Simulation summary

[PBEsol] VTiC2 [R-3m]: formation energy per atom = -0.74 eV atom⁻¹
[PBE] Sn2AuAg [P-3m1]: formation energy per atom = -0.10 eV atom⁻¹